First-principles data

DFT-r2SCAN predicts that ordered Cd$_{0.5}$Zn$_{0.5}$Te (space group P-4m2) has an electronic contribution to the dielectric constant from r2SCAN of 7.69.

DFT-r2SCAN predicts that BeSiAs$_{2}$ (space group Pna2$_{1}$) has an electronic contribution to the dielectric constant from r2SCAN of 9.53.

DFT-r2SCAN gives BaCaNI (space group R3m) an electronic contribution to the dielectric constant from r2SCAN of 5.45.

In the lab, AlN (P63mc) shows an electronic permittivity of 4.6. DFT-r2SCAN gives AlN an electronic contribution to the dielectric constant from r2SCAN of 4.20.

DFT-r2SCAN gives RaHfSe$_{3}$ (space group Pnma) an electronic contribution to the dielectric constant from r2SCAN of 8.38.

DFT-r2SCAN predicts that AlAsO4 (space group P21/c) has an electronic contribution to the dielectric constant from r2SCAN of 2.97.

DFT-r2SCAN predicts that Li$_{3}$Cd$_{2}$NbO$_{6}$ (space group Fddd) has an electronic contribution to the dielectric constant from r2SCAN of 4.47.

DFT-r2SCAN predicts that Cu$_{2}$WTe$_{4}$ (space group I-42m) has an electronic contribution to the dielectric constant from r2SCAN of 10.55.

DFT-r2SCAN gives HgIn$_{2}$S$_{4}$ (space group R3m) an electronic contribution to the dielectric constant from r2SCAN of 7.82.

DFT-r2SCAN gives Ag$_{4}$SiO$_{4}$ (space group P4$_{2}$/n) an electronic contribution to the dielectric constant from r2SCAN of 5.31.

DFT-r2SCAN gives ZrTeO$_{5}$ (space group C2/c) an electronic contribution to the dielectric constant from r2SCAN of 4.24.

DFT-r2SCAN predicts that AlHfF$_{7}$ (space group P2$_{1}$/c) has an electronic contribution to the dielectric constant from r2SCAN of 2.28.